1. gaseous NbEt5: PBE0-D3(BJ) μ 1.94 D, ε_HOMO -6.60 eV, theoretical ΔE_HOMO-LUMO 5.14 eV, E_ZPVE 844.7 kJ/mol, absolute entropy at 298 K (standard state) 557 J/(mol K), harmonic wavenumber of the strongest infrared band 3024 1/cm
2. gaseous La(tBu)3: PBE0-D3(BJ) μ 1.14 D, ε_HOMO -5.04 eV, theoretical ΔE_HOMO-LUMO 3.97 eV, E_ZPVE 928.6 kJ/mol, absolute entropy at 298 K (standard state) 618 J/(mol K), harmonic wavenumber of the strongest infrared band 2945 1/cm
3. gaseous Sc(CH3CH(CH3)O)Cl2: ωB97X-D3(BJ) μ 3.90 D
4. gaseous AsMe2(NEtMe): PBE0-D3(BJ) μ 0.95 D, ε_HOMO -6.05 eV, theoretical ΔE_HOMO-LUMO 5.84 eV, E_ZPVE 484.3 kJ/mol, absolute entropy at 298 K (standard state) 428 J/(mol K), harmonic wavenumber of the strongest infrared band 2978 1/cm
5. free pair of neutral gallium and platinum atoms, most stable electronic state found, plus sign indicates excess positive charge on the Pt side: scalar-relativistic r2SCAN dipole moment at R = 0.8 Å -1.19 D, dipole moment at R = 0.9 Å -0.70 D, dipole moment at R = 1 Å -0.25 D, dipole moment at R = 1.1 Å -1.35 D, dipole moment at R = 1.2 Å -0.97 D, dipole moment at R = 1.3 Å -0.90 D
6. gaseous Co(NH2)(CO)2: ωB97X-D3(BJ) (remark: a ground state's spin is unsure) μ 0.74 D
7. free pair of neutral magnesium and aluminum atoms, most stable electronic state found, plus sign indicates excess positive charge on the Al side: scalar-relativistic r2SCAN dipole moment at R = 0.35 Å 0.38 D, dipole moment at R = 0.4 Å 0.30 D, dipole moment at R = 0.45 Å 0.16 D, dipole moment at R = 0.5 Å 0.08 D, dipole moment at R = 0.6 Å -0.57 D, dipole moment at R = 0.7 Å -0.48 D
8. gaseous Ru(PhEt)(cod), PhEt: ethylbenzene, cod: 1,5-cyclooctadiene: PBE0-D3(BJ) μ 2.29 D, ε_HOMO -5.32 eV, theoretical ΔE_HOMO-LUMO 4.85 eV, E_ZPVE 896.9 kJ/mol, absolute entropy at 298 K (standard state) 512 J/(mol K), harmonic wavenumber of the strongest infrared band 2993 1/cm
9. free pair of neutral copper and antimony atoms, most stable electronic state found, plus sign indicates excess positive charge on the Sb side: scalar-relativistic r2SCAN dipole moment at R = 0.3 Å -1.98 D, dipole moment at R = 0.35 Å 1.33 D, dipole moment at R = 0.4 Å 0.48 D, dipole moment at R = 0.45 Å -1.30 D, dipole moment at R = 0.5 Å -0.98 D, dipole moment at R = 0.6 Å -1.74 D
10. gaseous Te(NiPr2)2: PBE0-D3(BJ) μ 0.84 D, ε_HOMO -5.79 eV, theoretical ΔE_HOMO-LUMO 5.50 eV, E_ZPVE 1021.7 kJ/mol, absolute entropy at 298 K (standard state) 616 J/(mol K), harmonic wavenumber of the strongest infrared band 3122 1/cm
11. gaseous PCl, name: phosphorus monochloride: ωB97M-V without VV10//ωB97X-D3(BJ) dipole moment μ 0.52 D
12. gaseous Rh(cod)(C5H5), from the crystal with space group P21/c, 4 formula units per primitive cell, hypothetical packing copied from the Co analogue: rev-vdW-DF2 μ 0.08 D, average Rh-C bond distance 2.199 Å
13. gaseous IrH(CO)2: ωB97X-D3(BJ) μ 1.49 D
14. gaseous WHCl5: PBE0-D3(BJ) μ 0.79 D, ε_HOMO -8.56 eV, theoretical ΔE_HOMO-LUMO 3.87 eV, E_ZPVE 40.6 kJ/mol, absolute entropy at 298 K (standard state) 416 J/(mol K), harmonic wavenumber of the strongest infrared band 384 1/cm
15. gaseous BF3(OH2), name: aquatrifluoroboron: ωB97M-V without VV10//ωB97X-D3(BJ) dipole moment μ 4.45 D
16. gaseous Ta(SH)5, name: pentakis(sulfanyl)tantalum: ωB97M-V without VV10//ωB97X-D3(BJ) dipole moment μ 1.93 D
17. gaseous BH3(py), name: trihydrido(pyridine)boron: ωB97M-V without VV10//ωB97X-D3(BJ) dipole moment μ 6.69 D
18. gaseous SiF, name: fluorosilylidyne radical: ωB97M-V without VV10//ωB97X-D3(BJ) dipole moment μ 0.95 D
19. gaseous Sc(MeCp), name: (methylcyclopentadienyl)scandium: ωB97M-V without VV10//ωB97X-D3(BJ) dipole moment μ 0.34 D
20. free pair of neutral fluorine and gold atoms, most stable electronic state found, plus sign indicates excess positive charge on the Au side: scalar-relativistic r2SCAN dipole moment at R = 0.6 Å -0.95 D, dipole moment at R = 0.7 Å -1.93 D, dipole moment at R = 0.8 Å -2.83 D, dipole moment at R = 0.9 Å -3.17 D, dipole moment at R = 1 Å -2.88 D, dipole moment at R = 1.1 Å -2.09 D
21. free pair of neutral potassium and niobium atoms, most stable electronic state found, plus sign indicates excess positive charge on the Nb side: scalar-relativistic r2SCAN dipole moment at R = 1.2 Å 0.51 D, dipole moment at R = 1.3 Å 0.33 D, dipole moment at R = 1.4 Å -0.09 D, dipole moment at R = 1.5 Å -0.59 D, dipole moment at R = 1.6 Å -1.10 D, dipole moment at R = 1.8 Å -2.12 D
22. gaseous Ti(iPr)Cl3: PBE0-D3(BJ) μ 2.52 D, ε_HOMO -7.83 eV, theoretical ΔE_HOMO-LUMO 4.96 eV, E_ZPVE 252.7 kJ/mol, absolute entropy at 298 K (standard state) 439 J/(mol K), harmonic wavenumber of the strongest infrared band 499 1/cm
23. an isolated pair of neutral Ru and W atoms, lowest electronic state found, positive if the W end is positive: scalar-relativistic r2SCAN dipole moment at R = 0.35 Å 2.74 D, dipole moment at R = 0.4 Å -1.17 D, dipole moment at R = 0.45 Å -2.83 D, dipole moment at R = 0.5 Å 0.57 D, dipole moment at R = 0.6 Å -1.86 D, dipole moment at R = 0.7 Å 0.52 D
24. gaseous GaCl(NMe3), name: chloro(trimethylamine)gallium: ωB97M-V without VV10//ωB97X-D3(BJ) dipole moment μ 4.66 D
25. free pair of neutral sodium and chlorine atoms, most stable electronic state found, plus sign indicates excess positive charge on the Cl side: scalar-relativistic r2SCAN dipole moment at R = 1.5 Å -5.80 D, dipole moment at R = 1.6 Å -6.22 D, dipole moment at R = 1.8 Å -6.83 D, dipole moment at R = 2 Å -7.48 D
26. free pair of neutral hydrogen and cesium atoms, most stable electronic state found, plus sign indicates excess positive charge on the Cs side: scalar-relativistic r2SCAN dipole moment at R = 1.2 Å -0.88 D, dipole moment at R = 1.3 Å 0.02 D, dipole moment at R = 1.4 Å 0.90 D, dipole moment at R = 1.5 Å 1.75 D, dipole moment at R = 1.6 Å 2.56 D, dipole moment at R = 1.8 Å 4.05 D
27. gaseous GaMe2I: PBE0-D3(BJ) μ 2.90 D, ε_HOMO -7.10 eV, theoretical ΔE_HOMO-LUMO 5.97 eV, E_ZPVE 189.7 kJ/mol, absolute entropy at 298 K (standard state) 374 J/(mol K), harmonic wavenumber of the strongest infrared band 784 1/cm
28. gaseous MoOF2, name: difluorooxomolybdenum: ωB97M-V without VV10//ωB97X-D3(BJ) dipole moment μ 0.17 D
29. gaseous InBr3(NHMe2), name: tribromo(dimethylamine)indium: ωB97M-V without VV10//ωB97X-D3(BJ) dipole moment μ 6.17 D
30. gaseous SeMe(CF3), name: methyl(trifluoromethyl)selenium: ωB97M-V without VV10//ωB97X-D3(BJ) dipole moment μ 2.34 D
31. gaseous Sc(N(CH3)2)3: ωB97X-D3(BJ) μ 0.02 D
32. gaseous triplet CuH(CH3O)Cl: ωB97X-D3(BJ) (remark: a species has a lower, rearranged form; a species is a high-lying triplet, not what would really form) μ 5.11 D